DFT results

| Formula | Symmetry | Case | Functional | Remark | Result |
|---|---|---|---|---|---|
| In₂Ni₆Gd₃ | Im-3m, No. 229 | - | r²SCAN | - | bulk elastic modulus 94 GPa |
| ordered Ga₀.₅Al₀.₅Sb(01-18) surface | R3m, No. 160 | - | r²SCAN | - | surface energy σ 0.61 J/m2 |
| V₂ZrO₆ | Cm, No. 8 | - | r2SCAN+U | - | bulk elastic modulus 165 GPa |
| ordered Al₂SiSe₀.₈₇₅S₀.₁₂₅ | I-4, No. 82 | - | r2SCANh | - | formation energy -0.40 eV/atom |
| Bi17In6AsO36 | P1 | - | r2SCANh | with spin-orbit coupling | energy above the convex hull of competing phases 88 meV per atom |
| Y16Hf4N20F | P-4 | no spin | r²SCAN | - | formation energy -1.99 eV/atom |
| InCdMg₆(10-10) surface | P-6m2, No. 187 | - | r²SCAN | - | surface energy σ 0.66 J/m2 |
| wurtzite-derived Mg₂SbN₃(100) surface | - | - | r2SCAN+rVV10 | - | surface energy σ 1.56 J/m2 |
| Zr₆MgN | P-1, No. 2 | neutral vacant N site | r²SCAN | - | change in total supercell magnetisation on introducing a vacancy 0.00 μ_B |
| NiNb₂Si₂ | Immm, No. 71 | - | r²SCAN | - | formation energy -0.77 eV/atom |
| Na3Mn(CO3)(PO4) | P21/m | - | r2SCAN+U+rVV10 | - | formation energy -2.24 eV/atom |
| Zn₂Ag₂Ca₃P₄ | P-3m1, No. 164 | - | r2SCAN+rVV10 | - | net magnetization 0.00 μ_B/atom |